First-principles data

Formula  Space group  System  Method  Remark  Result
CdCr2Al2O7  C2/c  -  r2SCAN  -  largest spin moment on one atom 2.860 μB
monoclinic Nb$_6$C$_5$  #12  on the lattice of Mo6C5  PBE  -  density of states within about 0.4 eV of the Fermi level 0.324 states/eV per atom
tetragonal AgCuAl$_6$  #123  +0.8% biaxial strain in the (001) plane  LDA  -  density of states within about 0.2 eV of the Fermi level 0.361 states/eV per atom; energy relative to the unstrained cell 1.085 meV/atom; mean in-plane stress, positive in tension 1.481 GPa
tetragonal Li$_2$LuInO$_4$  #119  -  PBEsol  doubtful  formation energy -2.37 eV/atom